OCH3-terminated α-cristobalite SiO2(101) (4.9 OCH3/nm²), reaction OMe* + BuSH → SBu* + MeOH (BuSH = butanethiol), 1.63 nm² cell, gas at 10 Pa; transition-state theory on HSE06-D3(BJ)//r2SCAN+rVV10 (remark: not checked against measurements); Arrhenius activation energy of desorption of the gaseous product (250 °C): 0.27 eV; log10 of the rate constant of desorption of the gaseous product in s⁻¹ (250 °C): 13.0